Calculated properties

low-density a-InGaZnO4 model with ρ = 5.24 g·cm⁻³, O atom (bonded to 2 In and 1 Ga; to 1 In, 1 Ga and 1 Zn without the defect; 3.01 Å from the defect) at an O vacancy holding two H (charge +2; as one H on metal and a hydroxyl; the missing O was bonded to 2 In and 2 Zn; nearest metals Zn at 1.9 Å, Zn at 2.0 Å, In at 2.3 Å, In at 2.7 Å and Ga at 3.5 Å) by LAK on r2SCAN geometries (remark: such values missed their lab check; a learned potential made the glass) -> ¹⁷O quadrupolar coupling constant C_Q 3.76 MHz